Calculated properties

a shorted capacitor of polar (Pca21) Hf0.5Zr0.5O2 (001) between N-ended TiN(111) electrodes, 8 cation planes thick, ordered alloy, rock-salt TiN strained to fit the film, abrupt single-domain model, polarization counted from cubic fluorite, with 1/2 O added and 1/2 H added for each outermost cation at its top interface, polarized away from the top interface / PBEsol with a finer k-mesh on r2SCAN+rVV10 geometries (remark: not checked against measurements; an electrode reconstructed; an electrode reconstructed in the reference capacitor; includes any change in the interface's reconstruction) / energy change from the stoichiometric interface (relative to O2 and H2 at 0 K, uncorrected): -3.50 eV per OH added